RPBE//r²SCAN+rVV10 gives an inhibitor layer of ethanethiol (bound by EtSH → C2H5S* + ½ H2) on bare tungsten(110) (1.48 nm² supercell) (remark: r2SCAN+rVV10 missed its lab check on layers' densities and losses) a reaction energy per added molecule (from 4.7 to 5.4 per nm²) of -0.45 eV. optB88-vdW//r²SCAN+rVV10 gives the reaction Ru(tmm)(CO)3 → Ru(tmm)(CO)2* + CO (Ru(tmm)(CO)3 = tricarbonyl(trimethylenemethane)ruthenium) at a full inhibitor layer of bis(dimethylamino)dimethylsilane (bound by SiMe2(NMe2)2 + H* → SiC4H12N* + C2H7N; 1.8 per nm²), less one molecule per cell, on non-crystalline Al2O3 with 7.2 surface OH groups per square nanometer (1.11 nm² supercell) (remark: not checked against measurements; one patch of a glass that a learned potential made; the slab has a lower form) a reaction energy (from the separated reactants to the adsorbed products) of -0.13 eV and a reaction energy (from the separated reactants to the separated products) of 0.30 eV. TASK on r²SCAN geometries predicts that bulk SiGe (F-43m) in which 0.926% of the silicon sites are occupied by gallium (impurity density 2.2×10²⁰ cm⁻³) (ordered alloy, neutral dopants in a periodic supercell, undoped r2SCAN lattice parameters, without SOC) (remark: the same calculation in HSE06 missed its lab check) has an optical effective mass of the holes of 0.267 m_e and a unscreened plasma energy of 1.06 eV. harmonic transition-state theory on optB88-vdW//rev-vdW-DF2 predicts that the reaction TiCpCl* → TiCl* + (Cp)* on N/Ti-terminated TiN(100) (remark: the same calculation in rev-vdW-DF2 missed its lab check on barriers) has a log10 of the forward rate constant in s⁻¹ (200 °C) of -7.3, a log10 of the forward rate constant in s⁻¹ (300 °C) of -3.5, a log10 of the forward rate constant in s⁻¹ (400 °C) of -0.9 and a log10 of the backward rate constant in s⁻¹ (300 °C, per site at unit coverages) of 11.2. r²SCAN on r²SCAN+rVV10 geometries predicts that one CO2 molecule in hydrogenated amorphous silicon carbonitride (SiCN:H) with 39% H (modelled as Si36N22C28H54) (at one cell's lowest site, centred 2.84 Å from the nearest atom of the undisturbed glass, closest contact O to H 2.66 Å) (remark: not checked against measurements; the glass is a bond-switching model; for the intact gas, which may also react with the glass) has a solution energy (from the free gas, negative if bound) of -0.18 eV. PBE0-D3(BJ) predicts that the gas-phase reaction NiBr2 + NH3 → NiBr(NH2) + HBr (remark: not checked against measurements) has a reaction enthalpy at 298 K of 96.7 kJ/mol and a reaction entropy at 298 K and 1 bar of 16 J/(mol K). r²SCAN gives an O atom (bonded to 2 In and 1 Zn; 3.99 Å from the defect) at an O vacancy (charge +2; the missing O was bonded to 3 In and 1 Zn; nearest metals In at 2.2 Å, In at 2.4 Å, Zn at 2.5 Å, In at 2.5 Å and Zn at 3.1 Å) in amorphous-phase InGaZnO4 (remark: not checked against measurements; a learned potential made the glass; without the cell's charged background, about 0.2 eV higher per unit of positive charge; with the core hole its sign may differ) an initial-state O 1s binding-energy shift (relative to its element's mean in the defect-free film) of -0.45 eV and an initial-state O 1s binding-energy shift (relative to the same atom without the defect) of 0.17 eV. harmonic transition-state theory on RPBE//rev-vdW-DF2 predicts that the reaction Al(CH3CH(CH2)CH3)(acac)* → Al(acac)* + CH3CH(CH2)CH3* on Al-terminated θ-CuAl2(001) (acac: acetylacetonate) has a log10 of the forward rate constant in s⁻¹ (200 °C) of 1.3, a log10 of the forward rate constant in s⁻¹ (300 °C) of 3.6 and a log10 of the forward rate constant in s⁻¹ (400 °C) of 5.2.